First-principles data

Calculations on half-Heusler ScAuSn (F-43m) with rev-vdW-DF2 yield a bulk modulus B of 92 GPa.
Calculations on trigonal ordered In0.5Ga0.5S (#164) with PBE+D3(BJ) yield a bulk modulus B of 31 GPa.